DFT results

With DFT (PBEsol), we obtain for a neutral Tl-on-Lu antisite (8-fold site) in Lu5Tl3 (space group P63/mcm) (32-atom cell) an average DOS within approximately ±0.4 eV of the Fermi level of 0.942 states/eV per atom. With DFT (PBEsol), we obtain for Bi substituting for Ta in TaVN (space group P3m1) (1 in 9) an average DOS within approximately ±0.4 eV of the Fermi level of 0.598 states/eV per atom. Calculations on Sr incorporated on the Cs sublattice (Sr_Cs) in tetragonal PdKCsH4 (space group I-4m2, No. 119) (1 in every 4 substituted) with MACE-MPA-0 (machine-learned potential) yield a ΔE_sub of -1.34 eV. With DFT (PBEsol), we obtain for rhombohedral Al7Pd2Y3 (space group R-3m, No. 166) a single-crystal elastic constant C33 of 198.8 GPa, a single-crystal elastic constant C44 of 64.96 GPa and a Hill-averaged Poisson ratio of 0.234. With DFT (PBEsol), we obtain for Ti2WRu (space group P4/mmm) an average DOS within approximately ±0.4 eV of the Fermi level of 0.820 states/eV per atom. Calculations on SrPb3Cu2O6 (space group C2) with DFT (PBEsol) (remark: doubtful: the cell and its end members may not have kept one structure) yield an alloy formation enthalpy from the Immm parent compounds Sr2CuO3 and Pb2CuO3 of -9.299 meV/atom. Calculations on a neutral O monovacancy (V_O) (site 1 of 2) in monoclinic LuH2O2Cl (space group P21/m, No. 11) (supercell size: 24 atoms, reference: pure elements) with WC (remark: doubtful: it includes the strain energy of another functional's geometry) yield a formation energy E_f of 4.56 eV. Calculations on a (100)-oriented film of CuAuRb2Te2 (about 8 Å thick, orientation given in the ordered crystal's axes, with cesium in place of the outermost rubidium) with HSE06 hybrid DFT yield a valence band maximum below the vacuum level of 3.71 eV. With r2SCAN meta-GGA, we obtain for triclinic PbSnBe2PAs3 (space group P1, No. 1) an alloy formation enthalpy from the C2 parent compounds Be2Sn2PAs3 and Be2Pb2PAs3 of 1.450 meV/atom. Calculations on vanadium incorporated on the Mo sublattice in hexagonal AlMoNbC (space group P63mc, No. 186) (1 in every 8 substituted) with r2SCAN+rVV10 yield a ΔE_sub of -0.80 eV. Calculations on Pt incorporated on the Ni sublattice (Pt_Ni) in a sheet of NiS2 (1 in every 8 substituted) with r2SCAN+rVV10 yield a valence band maximum below the vacuum level of 5.50 eV. Calculations on a neutral Co-on-Mn antisite defect (Co_Mn) in a sheet of CoMn2O6 (supercell of 27 atoms) with r2SCAN meta-GGA (remark: not the ground state; doubtful: two programs disagree under PBEsol) yield a total magnetic moment per cell of 19 μB. Calculations on the (100) surface of CoVS3 (space group P21/m) (11.6 Å film) with r2SCAN+rVV10 yield a workfunction of 5.83 eV. With r2SCAN meta-GGA, we obtain for the (10-11) face of trigonal RhRu4 (space group P-3m1, No. 164) (9.3 Å thick film) a workfunction of 4.68 eV. Calculations on trigonal RuZr6Te2 (space group P31m, No. 157) with r2SCAN meta-GGA yield a unit-cell parameter a of 7.877 angstrom and a c lattice constant of 3.632 angstrom. Calculations on the (100) face of tetragonal Co3Ta (space group I4/mmm, No. 139) (3.6 Å thick film) with HSE06 hybrid DFT yield a calculated Eg of 0.00 eV.